1. 3R-copper indium oxide, substitutional ruthenium impurity at the copper site (RuCu), 1 of 7 replaced: DFT-r2SCAN energy of substitution 2.48 eV
2. cubic potassium bismuthide in Fm$\bar{3}$m, substitutional antimony impurity at the bismuth site (SbBi), 1 of 8 replaced: vdW-DF (remark: doubtful: it includes the strain energy of another functional's geometry) energy of substitution -0.17 eV
3. trigonal Ga2 Mg3 Pd1 Y3 in P31m, neutral antisite magnesium on the gallium sublattice (MgGa), 27-atom supercell: DFT-PBEsol density of states N(E) averaged over approximately E$_F$ ± 0.4 eV 0.758 states/eV per atom
4. (001)-oriented tetragonal ordered PbS$_{0.2}$Se$_{0.8}$ surface in I4/m, thickness t = 12.1 Å: DFT-PBEsol ionization energy 4.45 eV